1. Sn₃S₂Se₂Te₂ (space group P-3m1, #164), P3m1 configuration, 17% heteroatomic pairs: r2SCAN+D3(BJ) calculated E_g 0.00 eV
2. C₂H₆N₁₀O₂ (space group P-1, #2): rVV10 (remark: doubtful) harmonic average of the effective mass of holes over crystal directions 3.762 mₑ
3. C₁₇H₂₂B₁₀ (space group P-1, #2): DFT-LDA (remark: doubtful) conduction-band effective mass 6.02 mₑ
4. BiY₂O₂ (space group I4/mmm, #139), under 7.5 GPa: PET-OMAD-S (machine-learned potential) average volume per atom 18.0 Å³ per atom
5. Au₂Ti (space group I4/mmm, #139), +1.5% (110) biaxial strain: SOGGA calculated E_g 0.00 eV
6. SnClF3 (space group Cmcm), at 4 GPa: HSE06+BSE binding energy E_bind of the lowest momentum-direct exciton 1.162 eV, excitation energy of the lowest-lying bright excitonic state 2.752 eV, refractive index at 589 nm including excitonic effects 1.795
7. La₈P₄Se₂S (space group C2/m, #12), ε_[010] = -2.4%, uniaxial: GGA-PBEsol density of states within about 0.4 eV of the Fermi energy 0.581 states/eV per atom, E(ε) − E(0) 8.731 meV per atom, stress along the uniaxial loading direction (positive for tension) -4.338 GPa
8. Mn₂PbF₆ (space group P-31m, #162): mBJ (remark: doubtful) harmonic average of the effective mass of holes over crystal directions 5.259 mₑ
9. Ag5Ni4 (space group I4/mmm): GGA-PBEsol average volume per atom 13.8 Å³ per atom
10. MnBa₂P₂O₈ (space group C2/m, #12), +1.6% biaxial strain parallel to (001), zero out-of-plane strain: HSE mean nearest-neighbor separation 1.765 Å, shortest center-to-vertex distance in the O coordination polyhedron 1.525 Å, maximum first-shell O–neighbour separation r_max 1.558 Å
11. InMo₄Ti (space group F-43m, #216): PET-OMat-S (machine-learned potential) average volume per atom 17.4 Å³ per atom
12. SnFe₂Mn (space group P4/mmm, #123): PBEsol+DMFT maximum long-time d-shell magnetic moment in the paramagnetic phase 3.006 μ_B, max. d-shell μ_inst 3.280 μ_B
13. B₃Al₄As₆Bi (space group Imm2, #44): PET-OMAD-S (machine-learned potential) min. optical phonon freq. at Γ (imag. as negative) 40.05 cm-1
14. V3Se4Te2 (space group P3m1), spins ferromagnetic: rev-vdW-DF2 a 3.389 Å, length of lattice vector c 20.14 Å, calculated density 6.003 g/cm³, mean nearest-neighbor separation 2.566 Å
15. YB₂C₂ (space group P4/mbm, #127): r²SCAN E_f -0.59 eV atom⁻¹
16. InCo₂Lu (space group Pmma, #51): r²SCAN E_f -0.30 eV atom⁻¹
17. Bi₂SnPb (space group Fm-3m, #225): r²SCAN average volume per atom 30.1 Å³ per atom
18. BiLa₄S₇ (space group P-4m2, #115), under 1 GPa: HSE average volume per atom 23.6 Å³ per atom
19. Ru₂As₃P (space group Pm, #6): TASK harmonic average of the effective mass of holes over crystal directions 0.257 mₑ
20. AgTmSe₂ (space group P-42₁m, #113): MS-B86bl (remark: doubtful: it includes the strain energy of another functional's geometry) E_f -1.10 eV atom⁻¹
21. Mo₄Ru₃ (space group I4/mmm, #139): HSE (remark: doubtful: the cell is unstable against strain in DFT) elastic modulus C44 107.4 GPa, Poisson's ratio ν_H in the Hill approximation 0.356, polycrystalline longitudinal sound velocity 6.019 km s⁻¹, polycrystalline transverse sound velocity 2.846 km s⁻¹, Debye temperature from elastic constants 388.3 K
22. InWBa₂O₆ (space group Fm-3m, #225): PET-MAD-S 1.6 (machine-learned potential) (remark: without LO-TO splitting) highest optical phonon frequency at Γ 708 cm-1
23. PdTiSi (space group Pnma, #62): GGA-PBEsol bulk modulus K 182 GPa
24. Ti₃ZrSe₈ (space group R-3m, #166): r2SCAN+rVV10 a 7.226 Å, length of lattice vector c 18.90 Å, calculated density 5.052 g/cm³, mean nearest-neighbor separation 2.575 Å